Computed values

Within r2SCAN+rVV10 and r2SCAN, GaS (gallium(II) sulfide) in P-6m2 is found to have a frequency of the most intense IR-active phonon of 295 1/cm, an intensity of the strongest IR band of 427 km/mol, a total integrated IR intensity of 496 km/mol and a max. polar LO freq. of 359 1/cm.
Within r2SCAN with spin–orbit coupling, holes in Sr3Y2O6 in I4/mmm is found to have a thermoelectric power at 600 K and a carrier density of 1e+18 cm⁻³ of 664 μV/K, a thermoelectric power at 600 K and a carrier density of 1e+19 cm⁻³ of 467 μV/K, a thermoelectric power at 600 K and a carrier density of 1e+20 cm⁻³ of 273 μV/K and a thermoelectric power at 600 K and a carrier density of 1e+21 cm⁻³ of 133 μV/K.
Within r²SCAN, yttrium francisite (YCu3O2(SeO3)2Cl) (at 300 K) is found to have a cubic-to-harmonic force ratio in percent at classical thermal displacements of 16, a Γ_4ph as a percentage of Γ_total for heat-carrying phonons of 24 and a 100 × κ_C/(κ_P + κ_C) of 38.
Within r2SCAN with spin–orbit coupling, YNiSb in F-43m (remark: The undoped crystal's own electrons and holes change the coefficient by 10 μV/K or more up to 10¹⁹ per cm³ at 600 K and up to 10²⁰ at 900 K, and the second set's often at heavier doping and lower temperature too. Those values hang on the gap, and on giving electrons and holes the same relaxation time. HSE06 gives these bands a gap of 0.39 eV) is found to have a Seebeck coefficient S of the undoped material at room temperature of 155 μV/K, a Seebeck coefficient S of the undoped material at 600 K of 54 μV/K and a Seebeck coefficient S of the undoped material at 900 K of 21 μV/K.